FeTi2O5 (Cmcm) by r2SCAN+U -> average vibrational frequency of the iron atoms 200 cm-1, average vibrational frequency of the titanium atoms 313 cm-1, average vibrational frequency of the oxygen atoms 431 cm-1